PBEsol predicts that the monoclinic Cd₄SSeTe₂(010) surface [Cm, #8] (4.4 Å thick layer) has a surface energy γ of 0.24 J/m^2.

PET-OMAD-S (machine-learned potential) gives the zinc-blende ZnS(110) surface [F-43m, #216] (3.9 Å thick layer) a surface energy γ of 0.42 J/m^2.

r²SCAN predicts that the trigonal Mg₃SSe₂(10-10) surface [P-3m1, #164] (6.6 Å thick layer) has a surface energy γ of 1.06 J/m^2.

SevenNet-0 (machine-learned potential) gives the monoclinic RuNiGeSi(001) surface [P2₁, #4] (9.4 Å thick layer) a surface energy γ of 1.07 J/m^2.

CHGNet 0.3.0 (machine-learned potential) predicts that the orthorhombic Li₂PdO₂(010) surface [Immm, #71] (7.6 Å thick layer) has a surface energy γ of 0.41 J/m^2.

MACE-MPA-0+D3(BJ) (machine-learned potential) gives the zinc-blende ZnTe(110) surface (17.5 Å thick layer) a surface energy γ of 0.41 J/m^2. Experimentally, it has a surface energy of 0.56 J/m² ((110) face, fracture energy, fracture experiments).

revPBE predicts that the tetragonal ScInN₂(110) surface [P4/mmm, #123] (4.6 Å thick layer) (remark: doubtful: it includes the strain energy of another functional's geometry) has a surface energy γ of 0.71 J/m^2.

WC predicts that the (100) surface of AgAuS [Cmcm] (8.9 Å film) (remark: doubtful: it includes the strain energy of another functional's geometry) has a surface energy γ of 0.18 J/m^2.

PBEsol gives the beta-elemental mercury(001) surface [I4/mmm, #139] (13.3 Å thick layer) a surface energy γ of 0.38 J/m^2.

LAK predicts that the (100) surface of ZrO2 [P42/nmc] (3.6 Å film) (remark: doubtful: it includes the strain energy of another functional's geometry) has a surface energy γ of 1.06 J/m^2. As measured, ZrO2 (tetragonal, P42/nmc) has a mean surface energy of 0.9 J/m² (powder, nanostructure, surface enthalpy, nanocrystalline, area from XRD crystallite size, oxide melt solution calorimetry).

LDA gives the tetragonal nickel monosulfide(101) surface [P4₂/mmc, #131] (14.2 Å thick layer) (remark: doubtful: it includes the strain energy of another functional's geometry) a surface energy γ of 0.71 J/m^2.

PBEsol predicts that the trigonal Pb₂SSe(11-20) surface [P3m1, #156] (6.3 Å thick layer) has a surface energy γ of 0.50 J/m^2.

PET-OMAD-S+D3(BJ) (machine-learned potential) gives the (110) surface of rock-salt SrS [Fm-3m] (8.6 Å film) a surface energy γ of 1.15 J/m^2.

PBEsol predicts that the orthorhombic TiVSi₄(010) surface [Amm2, #38] (3.5 Å thick layer) has a surface energy γ of 2.30 J/m^2.

r²SCAN predicts that the (11-20) surface of KNaGe7 [P3m1] (9.4 Å film) (remark: doubtful: it includes the strain energy of another functional's geometry) has a surface energy γ of 0.33 J/m^2.

PBE predicts that the (11-20) surface of WC-type MoN [P-6m2] (8.6 Å film) has a surface energy γ of 1.85 J/m^2.